With HSE06 on r2SCAN+rVV10 geometries, we obtain for an isolated slab with 8 metal-atom layers built from bulk ferroelectric Pca21 HfO2 in the (101) orientation (polar c axis, coverage of 1 HF per 36 Å² on each face) (remark: not checked against measurements; sensitive to the arrangement of H; the k-mesh can miss a band edge) an ionization potential (IP) on the positive-polarization side of 6.25 eV, a VBM depth below the vacuum level of the negative polar face of 9.03 eV, an electron affinity χ of the positively poled surface of 1.93 eV, an E_ea (negatively polarised face) of 4.71 eV and a calculated bandgap energy (counting any surface states) of 4.32 eV. With r2SCAN+rVV10, we obtain for a free-standing (-101) film of 8 cation layers cut from monoclinic (P21/c) ZrO2 (with 3 × (O added as a peroxide) on each face per 35 Å² cell) (remark: the same calculation in HSE06 missed its lab check; the k-mesh can miss a band edge) an IE from the bulk valence band edge (two-face mean) of 8.35 eV. Calculations on an isolated slab with 8 metal-atom layers built from bulk ferroelectric Pca21 Hf0.5Zr0.5O2 in the (011) orientation (polar axis c, Hf and Zr in alternate planes, at -1.5% biaxial strain, bare, faces named by its polarization as cut) with one-shot HSE06 on r2SCAN+rVV10 orbitals and geometries (remark: not checked against measurements; the film left that phase as it relaxed, and what it became depends on the search; the k-mesh can miss a band edge) yield an ionization potential (IP) on the positive-polarization side of 6.82 eV, a VBM depth below the vacuum level of the negative polar face of 6.82 eV, an electron affinity χ of the positively poled surface of 1.58 eV, an E_ea (negatively polarised face) of 1.58 eV and a calculated bandgap energy (counting any surface states) of 5.24 eV.